Compound & Space group & Case & Theory & Remark & Work function [eV] \\
\hline
AgPd₆Mn₂ & #12 & (001) slab, 7.8 Å film & r²SCAN & not the ground state & 4.71 \\
LaCo4B4 & P42/n & (001) surface, 5.6 Å film & r²SCAN & - & 3.91 \\
Pd₅Hf₃ & #123 & (110) slab, 7.2 Å film & HSE06 & - & 4.09 \\
Al₄ScY₅ & #123 & (110) slab, 10.1 Å film & HSE06 & - & 3.37 \\
Bi₂Pd₄Ca & #136 & (100) slab, 8.0 Å film & HSE06 & - & 3.61 \\
LaCa₅N₄ & #12 & (100) slab, 22.7 Å film & r²SCAN+SOC & - & 3.12 \\
SnInCu₂Pd₂ & #107 & (100) slab, 5.6 Å film & r²SCAN & - & 4.36 \\
ScSbSe & - & (110) film, about 11 Å thick (on the ordered crystal's own axes), with Al for the outermost Sc & HSE06 & - & 3.72 \\
Pd₂ZrMg & #225 & (110) slab, 11.4 Å film & r²SCAN & - & 3.88 \\
V-phase AlSc₂Si₂ & - & (100) slab, 16.4 Å film & PBEsol & - & 3.58 \\
B19 PtV & #51 & (001) slab, 19.0 Å film & HSE06 & - & 4.83 \\
Mo₂VTi₂ & - & (0001)-oriented film, about 14 Å thick (on the ordered crystal's own axes) & r²SCAN & - & 3.53 \\